## gas-phase ion-pair formation e⁻ + RuCpH(CO) → RuH(CO)⁺ + Cp⁻ + e⁻
B2GP-PLYP-D3(BJ)//ωB97X-D3(BJ) results
remark: not checked against measurements
0 K thermochemical threshold energy: 10.35 eV

## polar orthorhombic (Pca21) Hf0.25Zr0.75O2 with Sc on 6.25% of the cation sites and compensating vacancies on 1.56% of the O sites, stress-free, one quasi-random Zr23Hf7Sc2O63 cell
DFT (LDA) results
remark: not checked against measurements
mean optical dielectric constant: 5.36

## amorphous SiCN:H with a hydrogen content of 39 at.% (simulation cell Si₃₆N₂₂C₂₈H₅₄), reaction Si-CH3 + CH3OH → Si-OCH3 + CH4 of one molecule with one Si-CH3 bond, molecule alongside one representative 1.86 Å linkage but not yet reacted, for attack on Si (linked to 3 N, 1 C) with C leaving (linked to 3 H, 1 Si, at 109°/112°/113° to the bond)
r2SCAN+rVV10 results
remark: the glass is a bond-switching model
distance between the attacked Si and the leaving C: 1.87 Å
interatomic distance from the attacked Si center to the O of the reacting molecule: 4.26 Å
distance between the O of the molecule and the transferred H: 0.97 Å
C(leaving)–H(transferred) distance: 4.19 Å

## loss of one H atom from adsorbed CH₃C to the Al/Ni-terminated NiAl(110) surface, leaving CH₂C* and H*
RPBE//rev-vdW-DF2 results
remark: not checked against measurements
reaction energy relative to isolated adsorbed species, without coadsorbate interactions: 0.40 eV

## gas-phase dipolar dissociation e⁻ + BN → N⁺ + B⁻ + e⁻, parent molecule: boron mononitride
r2SCAN-D4//ωB97X-D3(BJ) results
remark: not checked against measurements
0 K thermochemical threshold energy: 19.02 eV

## Pd₂CaAs₂ (I4/mmm, no. 139), r2SCAN-relaxed structure
LAK results
(ρ₀λ)_a, constant mean free path: 17.3 ×10⁻¹⁶ Ω m²
c-axis ρ₀λ figure of merit in the constant-mean-free-path approximation: 10.8 ×10⁻¹⁶ Ω m²
resistivity times electron mean free path (same λ for all states, from the directional mean of the conductivity): 14.4 ×10⁻¹⁶ Ω m²

## SiF₂* → SiF* + F* on the Si-terminated NbSi₂(10-12) surface
harmonic transition-state theory on optB88-vdW//rev-vdW-DF2 results
remark: the same calculation in rev-vdW-DF2 missed its lab check on barriers
log10 of the forward rate constant in s⁻¹ at 200 °C: 6.6
log10 of the forward rate constant in s⁻¹ at 300 °C: 7.6
log10 of the forward rate constant in s⁻¹ at 400 °C: 8.3
lg(k_rev/s⁻¹) at 300 °C, site-normalised, unit coverages: 6.8
reactive sticking coefficient at 300 °C (log10): 0.0

## an extra Sn atom in hydrogenated amorphous silicon nitride (SiN:H) with 20% H, mean over cells' lowest sites
PBEsol on r2SCAN geometries results
remark: not checked against measurements; the glass is a bond-switching model; the guest binds to a flaw of the glass in some cells
transition level (+2/0) above Ev: 1.39 eV

## (Ca, Hf)-codoped w-AlN with Ca on 25% and Hf on 25% of cation sites, 0 GPa, Al₂₄Ca₁₂Hf₁₂N₄₈ quasirandom supercell, single configuration, one polar domain
DFT (LDA) results
remark: not checked against measurements
elastic stiffness constant C11: 230 GPa
elastic stiffness constant C12: 138 GPa
elastic stiffness constant C13: 114 GPa
elastic stiffness constant C33: 132 GPa
elastic stiffness constant C44: 78 GPa

## gaseous Fe(NO)2, name: dinitrosyliron
B2GP-PLYP-D3(BJ)//ωB97X-D3(BJ) results
remark: not checked against measurements; not a one-electron transition, so may not be a spectrum's first strong band
ionization energy without geometry relaxation: 9.08 eV

## amorphous InGaZnO₄ cooled from the melt at 3 K/ps, O atom (bonded to 1 In, 1 Ga and 1 Zn; 2.60 Å from the defect) at an O vacancy holding two H (charge +2; as one H on metal and a hydroxyl; the missing O was bonded to 3 Ga; nearest metals Ga at 1.6 Å, Ga at 2.1 Å, Ga at 2.7 Å, Ga at 2.9 Å and In at 3.4 Å)
DFT-r2SCAN results
remark: not checked against measurements; a learned potential made the glass; includes a lasting rearrangement of the glass; without the cell's charged background, about 0.2 eV higher per unit of positive charge; with the core hole its sign may differ
initial-state O 1s core-level shift (CLS) from the mean O binding energy in the defect-free film: 0.00 eV
O 1s binding energy shift in the initial-state approximation, relative to the same atom without the defect: -0.18 eV

## hafnium(IV) oxide (Pca2₁, no. 29), aluminum substitutional on hafnium (AlHf), charge +1, spin 1, about C1 symmetry, nucleus: O with 3 Hf at 2.02 to 2.20 Å, 2.65 Å from the atom with the most spin
DFT-HSE06 results
remark: a lower, rearranged state exists; the electron may be partly the host's own
Np↑ − Np↓ in the atom's PAW sphere: 0.050 electrons

## O_3≡Si• center near the Si(001)/nitrided SiO₂ interface, z = 5.9 Å into amorphous SiO₂, with z = 0 at interface 1
DFT-r2SCAN results
remark: one site in one model; one charge is only metastable; the same calculation in HSE06 missed its lab check
energy of the +1/0 charge transition level above the valence-band maximum of silicon: -0.20 eV
energy of the 0/-1 charge transition level above the valence-band maximum of silicon: 1.53 eV

## amorphous indium gallium zinc oxide with an atomic ratio of In:Ga:Zn = 1:3:2, O atom (neighbours Ga at 1.91 Å (which has 3 O), Ga at 2.00 Å (5 O), Zn at 2.05 Å (4 O), Zn at 2.17 Å (4 O); 3.16 Å from the defect) at an O vacancy (charge +1; the missing O was bonded to 1 In, 1 Ga and 2 Zn; nearest metals Ga at 1.6 Å, Zn at 1.9 Å, Zn at 2.3 Å, In at 2.7 Å and Ga at 3.5 Å)
LAK on r2SCAN geometries results
remark: a learned potential made the glass; this form is never the stable one in HSE06
s-orbital spin population in the atom's PAW sphere: 0.005 electrons
np↑ − np↓ within the atomic PAW sphere: 0.054 electrons

## gas-phase dissociative electron attachment e⁻ + ScMe2(OH) → ScMe2 + OH⁻
B2GP-PLYP-D3(BJ)//ωB97X-D3(BJ) results
remark: not checked against measurements
0 K thermochemical threshold energy: 3.85 eV

## CHCHNH₂* → CHCHNH* + H* on the Si-terminated NiSi₂(111) surface
r2SCAN+rVV10//rev-vdW-DF2 results
remark: the same calculation in rev-vdW-DF2 missed its lab check
ETS − EIS, with the adsorbed reactant as initial state: 0.80 eV

## methylated amorphous SiO2 (a model of SiOCH), with 2.8 Si-CH3 and 1.4 OH per nm², reaction nPrCOOH → C4H7O2* + H* (by O-H scission, opening one of the surface's Si-O bonds; nPrCOOH = butanoic acid), 1.45 nm² cell, gas at 10 Pa
transition-state theory on ωB97M-V//r2SCAN+rVV10 results
remark: r2SCAN+rVV10 missed its lab check on sticking probabilities; one patch of a glass that a learned potential made; the product can fall back, so it assumes a further step that takes 1 s; the slab may have a lower form; with estimated vibrations
log10 of net reaction events per site per second at 150 °C, disregarding competing reactions: -13.6
log10 of net reaction events per site per second at 250 °C, disregarding competing reactions: -13.8
log10 of net reaction events per site per second at 350 °C, disregarding competing reactions: -13.9
log10 of net reaction events per site per second at 450 °C, disregarding competing reactions: -14.0

## zinc blende gallium monoarsenide (F-43m, no. 216), phosphorus substitutional on gallium (PGa), charge +1, spin 1/2, about C3v symmetry, nucleus: As with 4 Ga at 2.45 to 2.47 Å, 4.0 Å from the atom with the most spin, mean of 3 alike
DFT-HSE06 results
remark: rough, as it's sensitive to the k-mesh; the isotropic part lacks core polarization; in a test radical the isotropic part was over 25% off the all-electron value
⁷⁵As isotropic hfcc: 13.5 MHz
axial component T of the As-75 hyperfine tensor (A∥ = a_iso + 2T): 2.51 MHz

## amorphous In-Zn oxide (In:Zn = 1:3), O atom (bonded to 1 In and 3 Zn; 3.21 Å from the defect) at an O vacancy holding two H (charge 0; as two H on metals; the missing O was bonded to 2 In and 2 Zn; nearest metals Zn at 1.9 Å, Zn at 2.3 Å, In at 2.4 Å, In at 2.6 Å and Zn at 2.7 Å)
LAK on r2SCAN geometries results
remark: such values missed their lab check; a learned potential made the glass; includes a lasting rearrangement of the glass
¹⁷O C_Q: -1.64 MHz

## copper (Fm-3m, no. 225), pair of substitutional tungsten (replacing copper) and interstitial oxygen atoms, supercell, N_sites = 108
DFT-r2SCAN results
remark: not checked against measurements
E_bind for the most energetically favourable geometry found (positive if bound): 0.659 eV

## two-atom system of uncharged Hg and Tl in free space, μ < 0 if Tl is δ−, lowest-energy electronic solution found
scalar-relativistic r2SCAN results
electric dipole moment μ(r = 1 Å): 0.16 D
electric dipole moment μ(r = 1.1 Å): 0.35 D
electric dipole moment μ(r = 1.2 Å): 0.29 D
electric dipole moment μ(r = 1.3 Å): 0.35 D
electric dipole moment μ(r = 1.4 Å): 0.32 D
electric dipole moment μ(r = 1.5 Å): 0.25 D

## amorphous Al2SiO5, one H2O molecule, at one cell's lowest site, centred 1.87 Å from the nearest atom of the undisturbed glass, closest contact H to O 1.39 Å, at rest
r2SCAN+rVV10 results
remark: a learned potential made the glass; for the intact gas, which may also react with the glass
ω_harm of the guest (7th highest mode, fixed host): 690 cm⁻¹
ω_harm of the guest (8th highest mode, fixed host): 410 cm⁻¹
ω_harm of the guest (9th highest mode, fixed host): 270 cm⁻¹

## two-atom system of uncharged Ge and Pb in free space, lowest-energy spin-unrestricted solution found
scalar-relativistic r2SCAN results
difference between the numbers of majority- and minority-spin electrons at 1.6 Å: 0.00
difference between the numbers of majority- and minority-spin electrons at 1.8 Å: 0.00
difference between the numbers of majority- and minority-spin electrons at 2 Å: 2
difference between the numbers of majority- and minority-spin electrons at 2.2 Å: 2
difference between the numbers of majority- and minority-spin electrons at 2.4 Å: 2

## reaction SiCH3* + H* → CH4* + Si* on Si-terminated C49-TiSi2(021) (axes a < c < b)
harmonic transition-state theory on r2SCAN+rVV10//rev-vdW-DF2 results
remark: the same calculation in rev-vdW-DF2 missed its lab check on barriers
log₁₀(k1/s⁻¹), forward step, per site with θ = 1 for each adsorbed reactant, T = 200 °C: -9.9
log₁₀(k1/s⁻¹), forward step, per site with θ = 1 for each adsorbed reactant, T = 300 °C: -5.8
log₁₀(k1/s⁻¹), forward step, per site with θ = 1 for each adsorbed reactant, T = 400 °C: -2.9
lg(k_rev/s⁻¹) at 300 °C, site-normalised, unit coverages: -1.9